Calculated properties

Crystal	Case	Method	Remark	Result
interstitial H near the interface of HfO2 on Si(001)	0.7 Å into the amorphous HfO2 from interface 1, the upper (001) face of Si against HfO2, bonded to 1 O at charge +1, bonded to 1 Hf + 1 Si at charge -1, Fermi level at the VBM of Si, against H2 molecules	HSE06	one site in one model; its depth differs with its charge; not checked against measurements	E_form(q = +1) -0.96 eV
a Ga vacancy near the interface of SiO2 on GaN(1-100)	6.2 Å into the GaN from interface 2, at a site bonded to 4 N, Fermi level at the VBM of GaN, against α-Ga	HISS	one site in one model; a hybrid's energy for a metal is a doubtful reference; not checked against measurements	E_form(q = 0) 8.19 eV; E_form(q = -1) 9.85 eV; E_form(q = -2) 12.27 eV; E_form(q = -3) 15.17 eV
substitutional nitrogen (N_O) near the interface in an amorphous Al₂O₃-on-InGa₃Zn₂O₈ stack, both layers amorphous	0.2 Å into the amorphous InGa3Zn2O8 from interface 1, at a site bonded to 1 Al + 1 Ga + 1 Zn, Fermi level at the VBM of amorphous InGa3Zn2O8, against N2 molecules and O2 molecules	r2SCAN	one site in one model; includes a wider rearrangement of the stack; not converged with the cell's size; not checked against measurements	E_form(q = +4) 0.77 eV; E_form(q = +2) 2.25 eV
CH₃CH₂CH₂C adsorbed on θ-CuAl₂(101) (Al/Cu-terminated)	-	r2SCAN+rVV10//rev-vdW-DF2	the same calculation in rev-vdW-DF2 missed its lab check	E_f (vs. CH₄(g), H₂(g)) 3.85 eV
an O vacancy near the interface of orthorhombic Hf0.5Zr0.5O2(100) on amorphous Al2O3	0.1 Å into the orthorhombic Hf0.5Zr0.5O2 from interface 2, at a site bonded to 1 Al + 1 Hf + 1 Zr, Fermi level at the VBM of orthorhombic Hf0.5Zr0.5O2, against O2 molecules	HSE06	one site in one model; not checked against measurements	E_form(q = +2) -2.25 eV; E_form(q = +1) 2.38 eV; E_form(q = 0) 6.34 eV
H(ads) on NbSi₂(101̄2) (Si termination, O precoverage 11.7 nm⁻²)	slab area 1.53 × 10⁻¹⁴ cm² per cell	rev-vdW-DF2	this method missed its lab check on clean surfaces; the surface itself rearranges; the layer has a lower arrangement that the search missed; may include a further rebuilding of the surface	formation energy referenced to gas-phase H₂ -0.22 eV; E_ads − E_ads(clean surface), positive if weaker 0.23 eV
interstitial H near the interface of amorphous La2O3 on amorphous SiO2	3.1 Å into the amorphous La2O3 from interface 1, bonded to 1 La + 1 O at charge +1, bonded to 3 La at charge -1, Fermi level at the VBM of amorphous La2O3, against H2 molecules	HSE06	one site in one model; the H stays a proton, with its electrons on the stack's own atoms; not checked against measurements	E_form(q = 0) 1.01 eV
atomic B adsorbed on Ir(111) precovered with 21.3 B per nm²	1.03 nm² cell	r2SCAN+rVV10//rev-vdW-DF2	the same calculation in rev-vdW-DF2 missed its lab check on clean surfaces; the search may have missed a lower arrangement of the layer	E_f (vs. BH₃(g), H₂(g)) -1.08 eV; E_ads − E_ads(clean surface), positive if weaker 0.56 eV
C-site P near the boundary between SiO₂ and polar-face 4H-SiC	1.2 Å into the 4H-SiC from interface 1, the Si face, (0001), of 4H-SiC against SiO2, at a site bonded to 4 Si, Fermi level at the VBM of 4H-SiC, against black P and graphite	HSE06	one site in one model; includes a wider rearrangement of the stack; its depth differs with its charge; not checked against measurements	E_form(q = -1) 6.73 eV
SiH₃SiH₂ on the Si-terminated CoSi₂(111) surface bearing 1.3 N,N′-diisopropylacetamidinate ligands per nm²	1.49 nm² cell, iPr-amd: N,N'-diisopropylacetamidinate	RPBE//rev-vdW-DF2	the same calculation in rev-vdW-DF2 missed its lab check on clean surfaces	E_f (vs. SiH₄(g), H₂(g)) 0.65 eV
adsorbed SiH₃SiH₂ on NiSi(111) (mixed Ni/Si termination, Cl precoverage 6.9 nm⁻²)	slab area 1.16 × 10⁻¹⁴ cm² per cell	optB88-vdW//rev-vdW-DF2	the same calculation in rev-vdW-DF2 missed its lab check on clean surfaces	E_f (vs. SiH₄(g), H₂(g)) -0.58 eV; E_ads − E_ads(clean surface), positive if weaker 0.43 eV
CH₂NH₂ adsorbed on the Al/Ru termination of RuAl(110)	-	optB88-vdW//rev-vdW-DF2	the same calculation in rev-vdW-DF2 missed its lab check	ΔEf (vs. CH₄(g), NH₃(g), H₂(g)) 0.31 eV
Ge vacancy near the SiO₂/Si₀.₅Ge₀.₅(001) interface (Si₀.₅Ge₀.₅ strained to Si)	2.0 Å into the Si₀.₅Ge₀.₅ from interface 2, site bonded to 1 Ge + 3 Si, EF at the Si₀.₅Ge₀.₅ VBM, vs. Ge	HSE06	one site in one model; the defect moves or rebonds away from this site; not converged with the cell's size; not checked against measurements	E_form(q = +2) 3.78 eV; E_form(q = +1) 3.18 eV
interstitial N near the interface of SiO2 on Si3N4	1.2 Å into the amorphous SiO2 from interface 1, bonded to 1 N at charge +3, bonded to 3 Si at charge -3, Fermi level at the VBM of amorphous Si3N4, against N2 molecules	r2SCAN	one site in one model; the defect moves or rebonds away from this site; its depth differs with its charge; not checked against measurements	E_form(q = +1) 2.70 eV; E_form(q = -1) 3.60 eV
SiI2N(CH3)2 adsorbed on Si-terminated HfSi(210) (axes b < c < a)	-	RPBE//rev-vdW-DF2	the same calculation in rev-vdW-DF2 missed its lab check; some starts fell apart, so it may be short-lived	E_form relative to CH₄, NH₃, SiH₄, HI and H₂ gases -0.33 eV
near-interface O interstitial in SiO₂/Si(111)	0.6 Å within the Si at interface 1, 2 Si bonding partners in the 0 state and 2 Si in the -2 state, EF = VBM(Si), O₂ molecule as reference	HSE06	one site in one model; its rebonding leaves an atom further out short of a bond; not checked against measurements	E_form(q = -1) -0.14 eV
atomic H adsorbed on Al/Rh-terminated RhAl(110) precovered with 15.8 Al per nm²	slab area 1.01 × 10⁻¹⁴ cm² per cell	optB88-vdW//rev-vdW-DF2	the same calculation in rev-vdW-DF2 missed its lab check on clean surfaces; the surface itself rearranges	formation energy referenced to gas-phase H₂ -0.22 eV; E_ads − E_ads(clean surface), positive if weaker 0.21 eV
O interstitial in amorphous Ga-Zn-O (Ga:Zn = 1:2)	site hosting a peroxide anion at net defect charge 0, cation–O distances 1.86 Å (Ga) and 2.09 Å (Zn) for one atom, 1.91 and 2.12 Å (both Zn) for the other, electron chemical potential at the CBM, ½O₂ reference state	HSE06	a learned potential made the glass; not checked against measurements, and a related check on crystals missed; one site in one model	E_form, charge state 0 1.21 eV; E_form, charge state -2 -1.55 eV
V_Ga near the HfO₂/GaN(0001) interface	0.9 Å into the GaN from interface 1, the Ga face, (0001), of GaN against HfO2, at a site bonded to 3 N + 1 O, Fermi level at the VBM of GaN, against α-Ga	HISS	one site in one model; a hybrid's energy for a metal is a doubtful reference; not checked against measurements	E_form(q = -1) 8.96 eV; E_form(q = -2) 11.11 eV; E_form(q = -3) 13.69 eV
TiF₂/Al-terminated Al₃Ti(110) with an C precoverage of 10.7 nm⁻²	slab area 1.4 × 10⁻¹⁴ cm² per cell	rev-vdW-DF2	this method missed its lab check on clean surfaces; the surface itself rearranges; the layer rearranges into a lower form than its reference; an adsorbed state may be short-lived; the layer has a lower arrangement that the search missed; may include a further rebuilding of the surface	formation energy relative to Ti(s), HF(g) and H₂(g) -6.15 eV; E_ads − E_ads(clean surface), positive if weaker -2.40 eV
silicon vacancy near the interface of SiO₂ with the (001) surface of relaxed Si₀.₇₅Ge₀.₂₅	1.2 Å into the Si0.75Ge0.25 from interface 1, at a site bonded to 1 Ge + 1 O + 2 Si, Fermi level at the VBM of Si0.75Ge0.25, against Si	HSE06	one site in one model; includes a wider rearrangement of the stack; its rebonding leaves an atom further out short of a bond; not converged with the cell's size; not checked against measurements	E_form(q = -1) 3.54 eV; E_form(q = -2) 4.52 eV
Ni(CH2CHCH2)Cp adsorbed on Al/Ni-terminated NiAl(110) precovered with 4.3 C2H5 per nm²	slab area 0.94 × 10⁻¹⁴ cm² per cell	optB88-vdW//rev-vdW-DF2	the same calculation in rev-vdW-DF2 missed its lab check on clean surfaces	formation energy against Ni(CH2CHCH2)Cp(g) -0.44 eV; E_ads − E_ads(clean surface), positive if weaker 0.25 eV
SiHI2 adsorbed on Si-terminated C54-TiSi2(111) precovered with 8.8 Br per nm²	1.36 nm² cell	RPBE//rev-vdW-DF2	the same calculation in rev-vdW-DF2 missed its lab check on clean surfaces; the surface itself rearranges; the layer rearranges into a lower form than its reference; an adsorbed state may be short-lived; the layer has a lower arrangement that the search missed; the search may have missed a lower arrangement of the layer; may include a further rebuilding of the surface; the layer is metastable	ΔEf (vs. HI(g), SiH₄(g), H₂(g)) 0.62 eV; E_ads − E_ads(clean surface), positive if weaker 2.09 eV
cyclo[CCH₂CH₂CHCHCH₂CH₂CH]/Rh(211) with 15.0 O/nm² preadsorbed	slab area 1.07 × 10⁻¹⁴ cm² per cell	RPBE//rev-vdW-DF2	the same calculation in rev-vdW-DF2 missed its lab check on clean surfaces; the surface itself rearranges; the search may have missed a lower arrangement of the layer	E_f (vs. CH₄(g), H₂(g)) 9.93 eV; E_ads − E_ads(clean surface), positive if weaker 1.15 eV